Calculated properties

| Crystal | Symmetry | System | Method | Volume [Å³ per atom] |
|---|---|---|---|---|
| orthorhombic Co$_{3}$NiSi$_{8}$ | Pmmm | - | PBEsol | 12.6 |
| tetragonal CoCu$_{2}$ | I4/mmm | +2% biaxial strain in the (110) plane | vdW-DF-cx | 11.3 |
| rhombohedral RuNiSi$_{4}$ | R$\bar{3}$m | at 2.5 GPa | PBEsol | 13.7 |
| trigonal YSc$_{2}$N$_{3}$ | P$\bar{3}$m1 | - | PBE | 12.6 |